{"compound": "SrCuGe", "space_group": "P-6m2", "method": "r²SCAN", "plasma frequency [eV]": 4.73, "rms Fermi velocity [×10⁵ m/s]": 5.85, "resistivity times mean free path [×10⁻¹⁶ Ω m²]": 14.7, "lowest plasma frequency [eV]": 2.18, "highest plasma frequency [eV]": 5.58, "resistivity times mean free path along best axis [×10⁻¹⁶ Ω m²]": 11.3}